Computed values

Task: estimate the the Bethe-Salpeter equation (on r²SCAN's bands) result for Sr9Y2O12 [Cmmm].
Answer: BSE binding energy of the lowest singlet exciton 0.464 eV, singlet–triplet energy gap ΔEST 33.4 meV and energy of the first non-dark singlet exciton relative to the lowest singlet 0.000 meV

Task: estimate the r2SCAN meta-GGA result for C2CsKPd [P3m1, No. 156].
Answer: mass density 3.72 g/cm3, decomposition energy ΔEd (compound minus competing phases) 27 meV atom⁻¹ and cohesive energy Ec 4.20 eV atom⁻¹

Task: estimate the r2SCAN meta-GGA result for Al6N5 [P3m1, No. 156].
Answer: mass density 3.16 g/cm3, decomposition energy ΔEd (compound minus competing phases) 120 meV atom⁻¹, cohesive energy Ec 5.50 eV atom⁻¹ and total DOS at the Fermi energy 0.04 per eV per atom

Task: estimate the r²SCAN+rVV10 result for the (110) surface of As4CdIn6Se4 [F-43m, No. 216] (remark: may be polar).
Answer: surface energy 0.63 J m⁻²

Q: What does r²SCAN, from the elastic constants give for F14KrMg2Ti2 [P-1, No. 2]?
A: The longitudinal sound velocity vl (polycrystalline average) is 3.61 km/s, the transverse elastic wave velocity vt of the polycrystalline material is 2.27 km/s and the Debye temperature θD calculated from elastic constants is 291 K.

Q: What does r2SCAN meta-GGA give for B2InTi2 [P-6m2, No. 187]?
A: The α²F-weighted log-average phonon energy from r2SCAN is 28.8 meV and the twice the first moment of the Eliashberg function α²F(ω) in r2SCAN is 228 meV².

Task: estimate the r2SCAN meta-GGA result for Mg4N3Zr [R-3m, No. 166].
Answer: shear modulus G 47 GPa and E-modulus 119 GPa

Task: estimate the HSE06 hybrid DFT result for IrSc3Se3 [Pm-3m, No. 221].
Answer: computed E_gap 0.18 eV

Q: What does rev-vdW-DF2 give for bromine nitrate (NO3Br) [P2_1/m, No. 11]?
A: The formation enthalpy is -0.13 eV atom⁻¹.

Q: What does r²SCAN+rVV10 give for Au3Cs [R-3m, No. 166]?
A: The formation enthalpy is -0.21 eV atom⁻¹.

Task: estimate the r2SCAN meta-GGA result for Cs2SSe2 [Pmn2_1, No. 31].
Answer: bulk modulus K 13 GPa

Q: What does r2SCAN meta-GGA give for BaPt3Zn2 [P6/mmm, No. 191]?
A: The formation enthalpy is -0.80 eV atom⁻¹.

Q: What does HSE06+D3 give for Ag2HgSSe3Si [Cm, No. 8]?
A: The net magnetic moment μ is 0.00 μB per atom.

Task: estimate the r²SCAN+U result for HMoO2 [R3m, No. 160].
Answer: maximum local magnetic moment 1.76 μB, μ_0M_s 0.00 T and FM stabilisation energy against the most favourable competing order -27 meV per magnetic atom

Task: estimate the r²SCAN+rVV10 result for K2Li2Ba4Ag4Po3Te9 [Pmm2].
Answer: net magnetic moment μ 0.00 μB per atom

Q: What does G0W0 with spin-orbit coupling give for Ga5AsTe4 [R3m]?
A: The computed E_gap is 0.95 eV.

Task: estimate the HSEsol result for Cu4K2O3 [I-4m2, No. 119].
Answer: cell volume per atom 17.8 Å³ per atom

Q: What does r2SCAN meta-GGA give for CoS2Zn [I-42d, No. 122]?
A: The maximum local magnetic moment is 2.27 μB, the μ_0M_s is 0.00 T and the FM stabilisation energy against the most favourable competing order is -111 meV per magnetic atom.

Q: What does r2SCAN meta-GGA give for CaMgO4Zn2 [Cmmm, No. 65]?
A: The cell volume per atom is 10.5 Å³ per atom.

Q: What does Boltzmann equation in the hybrid HSE06 give for B6La6O18 [Pm, No. 6] (temperature: 300)?
A: The average κL at room temperature (HSE06, BTE) is 1.56 W/mK, the κL along the lowest-κ direction at room temperature (HSE06, BTE) is 1.42 W/mK, the κph anisotropy ratio (max/min, 300 K, HSE06-BTE) is 1.22, the mean relative phonon linewidth at room temperature (BTE, HSE06) is 3.80 % and the coherence (tunnelling) conductivity normalised to total κL at room temperature (HSE06 + BTE) is 27.00 %.

Q: What does r²SCAN+rVV10 give for KNbS2 [R3m, No. 160]?
A: The formation enthalpy is -1.43 eV atom⁻¹.

Q: What does r2SCAN meta-GGA give for B4NbTi [P6/mmm, No. 191]?
A: The ρph(300 K) along the best-conducting direction (r2SCAN) is 5.79 uOhm cm, the ratio of the largest to the smallest principal resistivity calculated with r2SCAN is 1.06, the Ziman resistivity ρe-ph at T = 77 K is 0.28 uOhm cm, the temperature coefficient of resistivity (TCR) due to electron-phonon scattering at room temperature, calculated with r2SCAN is 0.504 % per K, the Drude mean free time of electrons at room temperature from the r2SCAN functional is 18.0 fs and the r2SCAN plasma frequency is 6.79 eV.

Task: estimate the r2SCAN meta-GGA result for BaIr2Be2 [Fddd].
Answer: mass density 10.05 g/cm3, decomposition energy ΔEd (compound minus competing phases) 132 meV atom⁻¹, cohesive energy Ec 5.14 eV atom⁻¹ and total DOS at the Fermi energy 0.27 per eV per atom

Q: What does DFT (PBEsol) give for CaCo2RuSb4TaTiV [R3m, No. 160]?
A: The shear modulus G is 55 GPa and the E-modulus is 141 GPa.

Task: estimate the r2SCAN meta-GGA result for YAgSe2 [P3m1].
Answer: formation enthalpy -1.42 eV atom⁻¹

Task: estimate the r2SCAN meta-GGA result for AlO6SbSn [P312, No. 149].
Answer: bulk modulus K 215 GPa

Task: estimate the learned potential, on a structure that it relaxed and DFT didn't result for the (101) surface of Ca8Mg2NiPt [Imm2].
Answer: H adsorption energy from a machine-learned potential (geometry optimized with that potential, not DFT) -0.69 eV

Q: What does r2SCAN meta-GGA give for c-hafnium(IV) nitride?
A: The mass density is 13.02 g/cm3, the decomposition energy ΔEd (compound minus competing phases) is 87 meV atom⁻¹ and the cohesive energy Ec is 7.25 eV atom⁻¹.
When Hf3N4 (I-43d) is measured, the density is 13.06 g/cm³ (cubic (c-Hf3N4)).

Q: What does r2SCAN meta-GGA give for MoO6Ta2 [P4_2/mnm, No. 136]?
A: The shear modulus G is 102 GPa and the E-modulus is 267 GPa.

Task: estimate the r2SCAN meta-GGA result for eakerite (Ca2Al2SnSi6O18(OH)2·2H2O).
Answer: shear modulus G 41 GPa and E-modulus 104 GPa

Q: What does r2SCAN meta-GGA give for the (011) surface of B2CsO12Rb2Ta3 [Amm2, No. 38]?
A: The surface energy is 1.04 J m⁻².

Q: What does r2SCAN meta-GGA give for Ba3LaO12Ti4 [Im-3m, No. 229]?
A: The formation enthalpy is -3.46 eV atom⁻¹.